Computed values

r²SCAN predicts that Sn₃AuCa₃Ge₂ in P31m has an electronic density of states near the Fermi level (within about 0.4 eV) of 0.374 states/eV per atom.
optB88-vdW gives a neutral O interstitial in TiCuAl5 in R3m (28-atom cell, from the pure elements) (remark: doubtful: it includes the strain energy of another functional's geometry) an E_f of -3.32 eV.